compound, symmetry, case, theory, remark, result
amorphous phase of In-Ga-Zn-O with 5:1:6 cation stoichiometry, -, "Zn atom (bonded to 4 O; 3.15 Å from the defect) at an O vacancy with one H 3.2 Å away (charge -1; as H on metal; the missing O was bonded to 1 In, 1 Ga and 1 Zn; the metals nearest to the vacant site are In at 1.7 Å, In at 2.0 Å, In at 2.3 Å, Zn at 2.3 Å and Zn at 3.7 Å)", LAK on r2SCAN geometries, "such values missed their lab check; a learned potential made the glass; the structure isn't a minimum in HSE06; metals trap two of the electrons, and in HSE06 such forms are almost never as stable as charge +1", ⁶⁷Zn NMR quadrupolar coupling parameter C_Q 42.6 MHz
Zn_Ti in Ti(0001) (site depth 2.2 Å), -, -, rev-vdW-DF2, "magnetic, but relaxed without spin", Zn z-coordinate relative to the top atoms of the clean slab (positive towards vacuum) -2.30 Å; off-site displacement of Zn 0.13 Å; r(Zn–nearest Ti) 2.73 Å; Zn Bader charge -1.10 e; greatest distance moved by a host atom 0.13 Å
reaction Cr(CO)₄(NH₃)(g) + e⁻ → Cr(CO)₃(NH₃)⁻(g) + CO⁺(g) + e⁻, -, -, PBE0-D3(BJ)//ωB97X-D3(BJ), not checked against measurements; the double hybrid and the other functionals disagree, thermodynamic threshold energy at 0 K 14.86 eV
amorphous In-Zn oxide (In:Zn = 5:1), -, "O atom (bonded to 4 In; 2.77 Å from the defect) at interstitial H (charge -1; as H on metal; nearest metals In at 1.8 Å, In at 1.9 Å, In at 3.0 Å, In at 3.5 Å and Zn at 3.6 Å)", DFT (r2SCAN), such values missed their lab check; a learned potential made the glass; usually not the lowest form at this charge, electric quadrupole coupling constant C_Q of the O-17 nucleus 1.53 MHz; electric-field-gradient (EFG) asymmetry η 0.65
wet-etch step in which HF in water breaks the Si-O bond of the SiGe cluster model Si(GeH₃)₃-OH, -, "microsolvated by 3 extra waters, 1 mol/L etchant, associative route", r2SCAN-D4/SMD//B3LYP-D4, this method missed its lab check, "ΔG of the reactant complex vs. separated reactants (25 °C) 16.1 kJ/mol; G_rel of the intermediate (adduct, 25 °C, separated reactants as reference) 52.3 kJ/mol; Gibbs free energy of TS2 (Si–O bond cleavage with 2 H transfers) relative to the separated reactants at 25 °C 54.8 kJ/mol; ΔG of the product complex vs. separated reactants (25 °C) 17.3 kJ/mol"
first intermediate in the aqueous cleavage of the Si-Sb bond of SiH2(OH)-SbH2 (a cluster model of antimony-doped silicon) by F⁻ with NH4⁺, -, "3 further explicit waters, etchant at 1 mol/L, its parts already together, associative path; at this point: adduct", B3LYP-D4/C-PCM, -, distance between the central Si and the leaving Sb 2.860 Å; silicon–fluorine distance in the new bond 1.745 Å; angle between the newly bound group and the leaving group at the reaction center 177 °
gaseous AsO(OH)2, -, name: dihydroxooxoarsenic, G0W0@ωB97X-D3(BJ)//ωB97X-D3(BJ), not checked against measurements, "binding energy of occupied level 7 counted down from the HOMO, degenerate levels counted once 13.2 eV; binding energy of occupied level 8 counted down from the HOMO, degenerate levels counted once 13.6 eV; binding energy of occupied level 9 counted down from the HOMO, degenerate levels counted once 13.9 eV; binding energy of occupied level 10 counted down from the HOMO, degenerate levels counted once 14.4 eV; binding energy of occupied level 11 counted down from the HOMO, degenerate levels counted once 14.6 eV; binding energy of occupied level 12 counted down from the HOMO, degenerate levels counted once 14.9 eV"
amorphous gallium-zinc oxide (5:1 Ga:Zn), -, "O atom (bonded to 2 Ga and 1 Zn; 1.92 Å from the defect) at interstitial H (charge +1; as a hydroxyl; nearest metals Ga at 2.4 Å, Ga at 2.4 Å, Ga at 2.8 Å, Zn at 2.9 Å and Ga at 3.0 Å)", DFT (r2SCAN), "not checked against measurements; a learned potential made the glass; without the cell's charged background, about 0.2 eV higher per unit of positive charge; with the core hole its sign may differ", initial-state oxygen 1s core-electron binding energy minus its mean value in the film without defects 0.33 eV; defect-induced initial-state shift in the O 1s binding energy of the same atom 0.38 eV
"hydroxylated α-cristobalite SiO₂(101) (single silanols, 4.9 OH/nm²)", -, "band of the symmetric Mo-Cl stretch of Cl bonded to Mo (mixed with the skeletal bend at Mo bonded to two Cl, N and two O; one mode per cell) at the reacting site after the step O-MoOCl3* + NH3 → O-MoOCl2(NH2)* + HCl (earlier: MoOCl4 binds at O-H and loses Cl as HCl), A_cell = 1.6 nm²", rev-vdW-DF2, the product may have lower forms, ⟨d⟩ of the stretching bonds 2.393 Å
"Ti adatom on monolayer WS₂, biaxial tensile strain ε = 1.5%, single-adatom limit", -, -, r2SCAN+rVV10, -, "nearest-neighbor S distance at the saddle point of the minimum-barrier hop 2.42 Å; adatom z coordinate at the saddle point of the easiest hop, with the clean surface's topmost atom at z = 0 1.83 Å; QTAIM (Bader) charge at the saddle point of the lowest-barrier hop 0.78 e; absolute value of the Hirshfeld-projected spin moment on the adatom, easiest-hop TS 2.80 μB"
GaN, P63mc, "Mg on Ga's site at the threading edge (a-type) dislocation, Burgers vector 1/3⟨11-20⟩, line along [0001], glide plane (1-100), core structure: 8 ring, one defect per 10.4 Å of line", dielectric-dependent r2SCAN hybrid on r2SCAN geometries, "the same calculation in r2SCAN missed its lab check in Si; the clean core has a lower form, which was corrected for", binding energy to the dislocation in charge state -1 (positive = attractive) 1.17 eV
reaction Mo(CH2CHCH2)Cp(CO)2* → MoCp(CO)2* + CH2CHCH2* on Mo(111), -, -, r2SCAN+rVV10//rev-vdW-DF2, this method puts whole depositions too far uphill, ΔE of reaction with adsorbates at infinite separation -0.69 eV
the gas-phase oxygen transfer TaHCp2 + N2O → TaH(O)Cp2 + N2, -, -, PW6B95-D3(BJ)//ωB97X-D3(BJ), the same calculation in ωB97M-V missed its lab check on activation energies; strong spin-orbit coupling is left out; a far lower saddle may exist, 298 K activation enthalpy for the triplet channel measured from the separated-reactant asymptote 28.2 kJ/mol
reaction ZrHI₃* → ZrI₃* + H* on Al-terminated D023-ZrAl₃(110), -, -, harmonic transition-state theory on r2SCAN+rVV10//rev-vdW-DF2, the same calculation in rev-vdW-DF2 missed its lab check on barriers, "decadic logarithm of the forward rate coefficient in s⁻¹ at 200 °C 7.4; decadic logarithm of the forward rate coefficient in s⁻¹ at 300 °C 8.5; decadic logarithm of the forward rate coefficient in s⁻¹ at 400 °C 9.2; log10(k_rev/s⁻¹) at 300 °C, per site at unit coverages 12.2"
Au substituting for Cu at the Σ5 (310)[001] symmetric tilt grain boundary in fcc Cu, -, "one Au atom per 0.20 nm² of boundary, pulled along its normal at 0 K with the lateral lattice held, 40-site bicrystal 3.6 Å across at its narrowest with boundaries 12 Å apart, strain counted from the clean bicrystal's length, tension positive", DFT (PBEsol), not fully relaxed, normal stress at 20.25% strain 13.1 GPa; normal stress at 21% strain 11.6 GPa
"MgZnO₂, Pmc2₁ phase, with 12.5% of Mg replaced by Sb (2.6 × 10^21 cm^-3)", -, "ordered alloy host, neutral periodic dopants, undoped r2SCAN lattice kept, Wyckoff site symmetry m, no SOC", DFT (r2SCAN), "not checked against measurements; the host is distorted throughout the cell; another form is close in energy, and other methods may prefer it", mean energy of the majority-spin Sb p level in the conduction band (above the valence band edge) 4.65 eV; bottom of the majority-spin Sb p level in the conduction band (above the valence band edge) 3.56 eV; top of the majority-spin Sb p level in the conduction band (above the valence band edge) 6.03 eV; filling of the majority-spin Sb p level in the conduction band 0.0 %; share on Sb of the majority-spin Sb p level in the conduction band 36 %